DFT results

Q: What does harmonic transition-state theory on rev-vdW-DF2 give for the β-hydrogen elimination Ru(C2H5)Cp(CO)2* → Ru(C2H4)Cp(CO)2* + H* over Ru(0001) precovered with 5.0 C2H5 per nm² (1.59 nm² cell) (remark: this method missed its lab check on clean surfaces' barriers; the layer rearranges into a higher form than its reference, and a lower one may exist; the search may have missed a lower arrangement of the layer; any barrier to entering the layer is left out; may be too fast, as any rise to the separated fragments isn't counted)?
A: The log10 of the reactive sticking probability at 300 °C, assuming no blocking by the layer is -6.6.

Task: estimate the harmonic transition-state theory on r2SCAN+rVV10//rev-vdW-DF2 result for Ir(CH2CHCH2)(CO)3* → Ir(CH2CHCH2)(CO)2* + CO* on Ir(111) with 5.6 CO/nm² preadsorbed (1.61 nm² cell) (remark: the same calculation in rev-vdW-DF2 missed its lab check on clean surfaces' barriers; the barrier may be far too high, as the path may not begin at the reactant's lowest pose; may be too fast, as any rise to the separated fragments isn't counted).
Answer: log10 of the reactive sticking probability at 300 °C, assuming no blocking by the layer 0.0